DFT results

wurtzite BeO [P6₃mc], fluorine at the oxygen position (FO), net spin 1 μB at charge 0 and 0 μB at charge -1 by DFT-HSE06 (remark: one charge is never the lowest (negative U); such barriers missed their lab check, and real ones can be far lower) => classical activation energy for electron capture at charge 0, from the CC diagram 0.00 eV, electron capture barrier from Marcus theory (initial charge state 0) 0.00 eV
amorphous SiOCN containing 11 atomic percent hydrogen (modeled as Si₄₀O₄₀N₁₈C₁₀H₁₄), reaction Si-O + H2S → Si-SH + H-O of one molecule with one Si-O bond, at one 1.63 Å bond picked for a low transition state, with the attacked Si bonded to 4 O, and the leaving O to 2 Si at an angle of 144° to the bond by r²SCAN+rVV10 (remark: the glass is a bond-switching model) => zero-point contribution to the precursor-state energy (referenced to the gas-phase molecule and pristine glass) 0.05 eV, ΔE_ZPE at the TS (vs. free gas + empty glass) 0.00 eV, reaction-energy zero-point correction ΔZPE (free gas and pristine glass as reference) 0.15 eV
(111) facet of BaF₂, reaction Ba* + 2 F* + 2 H2(g) → Ba vacancy + BaH2(g) + 2 HF(g) at a top Ba atom (originally bonded to 7 F), 1.48 nm² cell by ωB97M-V//r²SCAN+rVV10 (remark: r2SCAN+rVV10 missed its lab check on which materials etch) => overall reaction energy per atom removed 10.84 eV
the transition state in the aqueous cleavage of the Zr-O bond of Zr(OH)3-OZr(OH)3 (a cluster model of ZrO2) by acid hydrolysis with H3O⁺, 2 further explicit waters, etchant at 1 mol/L, hydrolysis; at this point: Zr-O breaks by B3LYP-D4/C-PCM => Zr-O bond distance (bond to the leaving group) 3.204 Å, unsigned wavenumber of the imaginary mode 96 cm-1
zinc-blende ZnS [F4̄3m], sodium at the zinc position (NaZn) by DFT-HSE06 => nearest-neighbour Na–S distance, charge state 0 2.52 Å, Na off-site displacement, q = 0 0.11 Å
a-In-Ga-O (cation ratio In:Ga = 1:5), Ga atom (neighbours O at 1.79, 1.88, 1.89 and 2.00 Å; nearest metal Ga at 3.01 Å), defect-free, quenched sample 4 by DFT-r2SCAN (remark: not checked against measurements; a learned potential made the glass) => initial-state ΔBE(Ga 1s) vs. the Ga mean in the defect-free film 0.04 eV
wurtzite GaN [P6₃mc], zinc at the gallium position paired with a missing nitrogen atom (ZnGa–VN), net spin 0 μB at charge +2 and 1 μB at charge +1 by DFT-HSE06 (remark: one charge is never the lowest (negative U)) => generalised configuration coordinate offset ΔQ between the +2 and +1 charge states 4.00 amu^½ Å, maximum ionic displacement between the +2 and +1 charge states 0.26 Å
MoO₂Br₂ on Si-terminated Mo₃Si(110) with 17.7 preadsorbed Si atoms per nm², 1.35 nm² cell by rev-vdW-DF2 (remark: this method missed its lab check on clean surfaces; the surface itself rearranges; an adsorbed state may be short-lived; the search may have missed a lower arrangement of the layer) => energy of adsorption (negative = exothermic) -2.29 eV
a-Ga-Zn-O (cation ratio Ga:Zn = 2:1), Ga atom (with a share of the trapped electrons; neighbours O at 1.95, 1.97 and 2.03 Å; nearest metal Zn at 2.41 Å; 1.56 Å from the defect) at an O vacancy (charge 0; the missing O was bonded to 2 Ga and 1 Zn; nearest metals Zn at 1.3 Å, Ga at 1.6 Å, Ga at 2.8 Å, Ga at 3.2 Å and Ga at 3.5 Å) by LAK on r²SCAN geometries (remark: such values missed their lab check; a learned potential made the glass; includes a lasting rearrangement of the glass) => ⁷¹Ga quadrupole coupling C_Q (eQV_zz/h) -32.6 MHz, quadrupole asymmetry parameter η 0.17
monoclinic ZrO₂ [P2₁/c], germanium at the zirconium position paired with hafnium at the zirconium position (GeZr–HfZr), charge -2, atom: Ge with 3 O at 1.94 to 2.03 Å, part of the defect by DFT-r2SCAN => ground-state Bader charge of Ge 1.42 e
wurtzite AlN, scandium at the aluminum position paired with a missing nitrogen atom (ScAl–VN), charge -1, spin 1, about Cs symmetry, nucleus: N with 4 Al at 1.90 to 1.93 Å, 2.95 Å from the atom with the most spin by r²SCAN on HSE06 geometries (remark: in a test radical the isotropic part was over 25% off the all-electron value) => isotropic hyperfine parameter A_iso of ¹⁴N 13.3 MHz, dipolar hyperfine coupling T of ¹⁴N (A∥ = A_iso + 2T) 1.14 MHz
SiF-covered Si/Ti-terminated Ti₅Si₃(0001), 1.44 nm² cell by rev-vdW-DF2 => electron work function at a surface coverage of 14.6 nm⁻² 7.10 eV, layer-averaged Bader charge of the adsorbates at a surface density of 14.6 nm⁻² -0.20 e